DFT results

Compound & Space group & Theory & Remark & Result \\
\hline
PdAl2 & Fm-3m & vdW-DF3-opt1 & - & c$_{44}$ 39.22 GPa; ν (Hill average) 0.363; longitudinal acoustic velocity (polycrystalline average) 5.608 km/s; shear sound speed (polycrystalline) 2.603 km/s; Debye temperature from elastic constants 338.8 K \\
LaRu2FeO6 & R3 & OFR2 & doubtful & mean density of states in a window of roughly ±0.2 eV centred on E$_{F}$ 0.504 states/eV per atom; spin polarisation in the vicinity of the Fermi level 82.13 %; max. atomic spin moment m$_{s}$ 3.698 μ_B \\
LuIn$_{4}$ & P2$_{1}$/m & HSE06 hybrid DFT & - & mean density of states in a window of roughly ±0.2 eV centred on E$_{F}$ 0.380 states/eV per atom \\
Fe14CoPt & I4/mmm & r2SCAN meta-GGA & - & net magnetization 2.44 Bohr magnetons per atom \\